Computed values

Nb2CSb MAX phase was studied in r2SCAN+SOC, where its calculated band gap equals 0.0 eV.